Within r²SCAN, nitrogen substituting for oxygen in amorphous indium gallium zinc oxide (In:Ga:Zn = 4:1:1) (charge +1, as N bonded to an O, with O bonded to Ga at 1.91 Å, In at 2.10 Å, In at 2.46 Å, and N bonded to In at 2.10 Å, In at 2.13 Å) (remark: a learned potential made the glass) is found to have a length of the O–N bond of 1.548 Å, a wavenumber of the highest harmonic normal mode of the defect in a frozen host of 762 cm^-1, a Bader charge q_Bader of that O of -0.94 e and a Bader charge q_Bader of that N of -0.87 e.

The reaction HfCp(OMe)3 → Hf(C5H5)(OMe)2* + OMe* (HfCp(OMe)3 = (cyclopentadienyl)trimethoxohafnium) on (0001) surface of wurtzite CoO bearing 5.7 bridging OH groups per square nanometre, representing cobalt native oxide (simulation cell cross-section 1.40 nm²) was studied in r²SCAN+rVV10 (remark: not checked against measurements; other bonds change too), where its energy change from isolated reactants to adsorbed products, surface annealed equals -2.26 eV.

a Si adatom on Al(111) was studied in GGA-PBEsol (remark: not checked against measurements), where its adatom adsorption energy E_ads (gas-phase atom as zero, negative if bound) equals -4.351 eV.

Within r²SCAN, Cl hopping between interstitial positions in beta-Ga₂O₃ (path: the lowest for long-range travel along one line, charge +1) (remark: a rival form or path lies close; not checked against measurements) is found to have a lowest principal value of the elastic dipole difference, saddle point minus orientation-averaged ground state (positive = expansive) of -7.5 eV, a middle principal value of the elastic dipole difference between the transition state and the orientational average of the ground state, positive for expansion of -5.8 eV and a highest principal value of the activation elastic dipole tensor (saddle point minus orientation-averaged ground state, positive for expansion) of 3.3 eV.

the gas-phase reaction AlMe2(vinyl) → AlHMe2 + C2H2 was studied in r²SCAN-D4//PBE0-D3(BJ) (remark: not checked against measurements), where its 298 K reaction enthalpy equals 196.0 kJ mol⁻¹.

The reaction O-AlMe(OiPr)* + H2O → O-Al(OH)(OiPr)* + CH4 (co-reactant's ligand exchange; following O-H* + AlMe2(OiPr) → O-AlMe(OiPr)* + CH4; the grafted Al is bonded to one O and one OH of the surface) on α-cristobalite SiO2(101) with 4.9 single silanols per nm² (1.63 nm² cell) was studied in transition-state theory on rev-vdW-DF2//r²SCAN+rVV10 (remark: r2SCAN+rVV10 missed its lab check on barriers; a lower path may exist), where its log₁₀ of the first-order rate constant for reaction from the adsorbed state, in s⁻¹, at 300 °C equals 3.1 and its log₁₀ of the first-order rate constant for reaction from the adsorbed state, in s⁻¹, at 400 °C equals 4.6.

NF₃ on suspended monolayer hexagonal BN (molecularly adsorbed at 0.74 per nm²) was studied in HSE06-D3//r²SCAN+rVV10 (remark: not checked against measurements), where its binding energy to the surface (negative if bound) equals -0.11 eV.

Within r²SCAN, a Clᵢ center in normal spinel MgAl₂O₄ (remark: the guest may have taken a host atom's site) is found to have a chlorine Bader net charge at a total defect charge of 0 of -0.91 e and a chlorine Bader net charge at a total defect charge of -1 of -0.92 e.

Tetrakis(dimethylamido)molybdenum adsorbed on AlN(0001) with 0.75 ML NH₂ + 0.25 ML NH₃ on the surface Al atoms (simulation cell cross-section 1.00 nm²) was studied in transition-state theory on HSE06-D3(BJ)//r²SCAN+rVV10 (remark: not checked against measurements; the polar slab has an unscreened field), where its Arrhenius parameter E_a of molecular desorption at 250 °C equals 0.60 eV, its decadic logarithm of the molecular desorption rate constant in s⁻¹ at 150 °C equals 10.2, its decadic logarithm of the molecular desorption rate constant in s⁻¹ at 250 °C equals 11.6, its decadic logarithm of the molecular desorption rate constant in s⁻¹ at 350 °C equals 12.5 and its decadic logarithm of the molecular desorption rate constant in s⁻¹ at 450 °C equals 13.2.

Within DFT-LDA, perovskite SrTiO3 with 1 La for Sr and 1 Al for Ti in 4 formula units (lowest arrangement found, (001) film at 0% biaxial strain, space group P1, pseudocubic axes a ≤ b, single domain at 0 K and fixed strain) (remark: the same calculation in r2SCAN+rVV10 missed its lab check; for one orientation of the dopants; the cell is polar, so this may be a frozen ferroelectric's response; r2SCAN+rVV10 missed a lab check of how strain shifts anatase's soft mode; omits the quantum motion that keeps real SrTiO3 non-polar) is found to have a field-induced polarization perpendicular to the film at 1 MV/cm, for the softer field polarity of 4.73 μC cm⁻² and an energy-storage density W at 1 MV/cm normal to the film in the softer sense of 2.36 J/cm³.

Within HSE06 on r²SCAN+rVV10 geometries, wurtzite Al0.75Sc0.25N with Y on 8.33% of the cation sites (stress-free, one quasi-random Al32Sc12Y4N48 cell, lowest unconstrained path found for polarization reversal in 48 formula units) is found to have a calculated bandgap energy (at the transition state) of 3.9 eV.

Within scalar-relativistic r²SCAN, the isolated neutral Cl–W diatomic system (lowest of the calculated electronic states) is found to have an energy gap between the two lowest electronic configurations found at 1.5 Å of 0.29 eV, an energy gap between the two lowest electronic configurations found at 1.6 Å of 0.24 eV, an energy gap between the two lowest electronic configurations found at 1.8 Å of 0.30 eV and an energy gap between the two lowest electronic configurations found at 2 Å of 0.75 eV.